DFT results

Q: What does DFT (PBEsol) give for the neutral point defect Hᵢ in Al1 Si2 Sr1 (P3̄m1) (supercell of 32 atoms)?
A: The DOS near EF (about ±0.4 eV) is 0.219 states/eV per atom.

Task: estimate the DFT (r2SCAN) result for Hf1 Y1 Zn2 (P4/mmm).
Answer: DOS near EF (about ±0.4 eV) 0.621 states/eV per atom

Q: What does DFT (PBEsol) give for the point defect Sn_Al in Al2 Pd5 U1 (I4/mmm) (25% Sn substitution)?
A: The DOS near EF (about ±0.4 eV) is 1.012 states/eV per atom, the spin polarization ratio near the Fermi energy is 74.10 %, the total magnetic moment per cell is 4.316 μB and the largest local spin magnetic moment μ_spin is 1.948 μB.

Task: estimate the DFT (LDA) result for a neutral Ti vacancy in TiRhAl5 (P4/mmm) (28-atom cell).
Answer: DOS near EF (about ±0.4 eV) 0.375 states/eV per atom

Task: estimate the DFT (r2SCAN) result for Ca1 Fe6 Mg1 O10 (Amm2).
Answer: DOS near EF (about ±0.4 eV) 0.294 states/eV per atom, spin polarization ratio near the Fermi energy -98.96 % and largest local spin magnetic moment μ_spin 4.010 μB

Q: What does r²SCAN+SOC give for the point defect Pb_Bi in Bi1 Pd6 Zr1 (P4/mmm) (1 out of 4)?
A: The DOS near EF (about ±0.4 eV) is 0.353 states/eV per atom.

Task: estimate the DFT (r2SCAN) result for ordered W₀.₅Mo₀.₅Ge₀.₅Si₁.₅ (P4/mmm).
Answer: DOS near EF (about ±0.4 eV) 0.121 states/eV per atom

Task: estimate the DFT (PBEsol) result for the point defect Sn_Al (site 2 of 2) in D022 VAl₃ (I4/mmm) (1 out of 27) (remark: doubtful: the average over energy may be far from the value at the Fermi level itself, and can even change the other way).
Answer: DOS near EF (about ±0.4 eV) 0.330 states/eV per atom